Simulation summary

common salt [Fm-3m, No. 225] (in tension along [111], other stresses relaxed) was studied in r²SCAN (remark: past the first instability in r2SCAN), where its distance between the Na-Cl neighbours that the load stretches most (at 22.5% tensile strain) equals 2.965 Å, its distance between the Na-Cl neighbours that the load stretches most (at 25% tensile strain) equals 2.991 Å, its distance between the Na-Cl neighbours that the load stretches most (at 27.5% tensile strain) equals 3.019 Å, its distance between the Na-Cl neighbours that the load stretches most (at 30% tensile strain) equals 3.049 Å, its distance between the Na-Cl neighbours that the load stretches most (at 32.5% tensile strain) equals 3.080 Å and its distance between the Na-Cl neighbours that the load stretches most (at 35% tensile strain) equals 3.112 Å.